Y2Ni2S (space group No. 166) was studied in DFT-PBEsol (remark: the magnetic order is undecided), where its maximum local moment m_max equals 0.26 μB, its saturation magnetisation μ_0M_s equals 0.00 T, its absolute spin polarisation at the Fermi level equals 0.00 % and its lowest energy among non-FM spin configurations, referenced to FM equals 0.0 meV per magnetic atom.
Within DFT-r2SCAN, the (311) surface of ZrZn3 (space group Pm-3m) (remark: perhaps lowered by a distortion) is found to have a surface energy γ of 1.58 J/m^2.
Ni2RuSi6 (space group No. 164) was studied in DFT-r2SCAN, where its theoretical density equals 5.26 g/cm^3, its E_hull (compound itself excluded from the hull) equals 69 meV/atom, its cohesive energy (E_coh) equals 5.20 eV/atom and its DOS(EF) equals 0.25 per eV per atom.
Within DFT-r2SCAN, CuMgInTe3 (space group No. 8) is found to have an ion-clamped dielectric constant (r²SCAN) of 8.46.
Within DFT-r2SCAN, WRuB4 (space group No. 187) is found to have a K0 of 315 GPa.
Y4TaN5 (space group No. 79) was studied in r2SCAN+rVV10, where its magnetic moment per atom equals 0.00 μB/atom.
Sc4Hf3O12 (space group P-1) was studied in DFT-r2SCAN, where its K0 equals 196 GPa.
Within G0W0 with spin-orbit coupling, RuTeSe (space group P213) is found to have a computed VBM–CBM gap of 0.51 eV.
Within DFT-r2SCAN, Ni4Pt4Si8H (space group No. 8) (no spin) is found to have an E_form of -0.46 eV/atom.
Within DFT-r2SCAN, Hf2BeGe3Se (space group No. 129) is found to have a volume of 16.9 Å³/atom.
Within DFT-PBEsol, a (11-2) slab of La2AlIrO6 (space group No. 14) is found to have an ionization energy of 4.65 eV.
Zn2RhV3O8 (space group No. 166) was studied in DFT-r2SCAN, where its volume equals 10.7 Å³/atom.
Within r2SCAN+D4, CuAsO3 (space group No. 148) is found to have a theoretical density of 5.98 g/cm^3 and an E_hull (compound itself excluded from the hull) of 124 meV/atom.
The H interstitial (H(i)) in Mg15Si (space group No. 187) was studied in DFT-r2SCAN, where its binding energy of a single interstitial H atom equals -0.09 eV, its partial atomic volume of a single added H atom equals 3.0 Å³ and its change in total magnetization of the cell upon insertion of one H atom equals 0.00 μB.
Within DFT-r2SCAN, Ti4Pt2C3 (space group No. 164) is found to have a volume of 12.1 Å³/atom.
Ni2O (space group Pn-3m) was studied in DFT-r2SCAN, where its computed VBM–CBM gap equals 0.00 eV.
Within r2SCANh, Zn3Be8GeTe12 (space group No. 1) is found to have a computed band gap with SOC of 1.38 eV, a theoretical density of 5.19 g/cm^3 and an E_hull (compound itself excluded from the hull) of 62 meV/atom.
Within DFT-r2SCAN, TiAl2Ge (space group No. 131) is found to have a volume of 15.3 Å³/atom.
Within r2SCAN+rVV10, a (010) slab of rubidium metaphosphate (RbPO3) (space group No. 63) (remark: a learned potential puts a cut that couldn't be used 0.12 J/m² lower; the crystal distorts in a learned potential) is found to have an E_vac − E_CBM (semilocal DFT) of 1.26 eV and a semilocal ionization energy of 6.51 eV.
A (111) slab of bismuth oxide (Bi2O3) (space group No. 227) was studied in r2SCAN+rVV10, where its surface energy γ equals 0.27 J/m^2.
Be7AlAsTe7 (space group No. 25) (carriers: holes) was studied in DFT-HSE06, where its minimum effective mass of holes over all directions at the HSE06 level equals 0.40 mₑ, its maximum effective mass of holes over all directions with the HSE06 hybrid functional equals 0.43 mₑ, its assured HSE06 hole DOS effective mass equals 0.57 mₑ, its valence band complexity factor Nv*K* from HSE06 equals 1.6, its assured HSE06 complexity factor for holes equals 1.6 and its smallest HSE06 direct gap between the top two valence bands near the band edge equals 0.01 eV.
Within r2SCAN, against HSE06's band edges, Sn on Ga's site in BaCaGa4O8 (space group Imm2) is found to have a donor transition level of the dopant below the conduction-band minimum of 0.93 eV, a depth ΔE of the deepest defect level from the closer of Ec and Ev of 0.93 eV and an energy of the defect's acceptor level (E_VBM = 0) of 4.07 eV.
(AsF5)15(COF4) (space group No. 8) was studied in rev-vdW-DF2, where its computed VBM–CBM gap equals 3.30 eV.
Within DFT-r2SCAN, a neutral vacant Bi site (Va(Bi)) in Bi2HfO4S (space group No. 123) (remark: unsure) is found to have a vacancy-induced Δμ_tot of 0.00 μB.